Formula; Symmetry; Theory; Remark; Highest-frequency Γ mode without LO–TO splitting [1/cm]
HfW2VC4; I4/mmm; PBEsol; without LO-TO splitting; 711